crystal & space group & theory & formation energy per atom [eV per atom] \\
\hline
Li3CeBi2 & #164 & PET-OMat-S (machine-learned potential) & -0.64 \\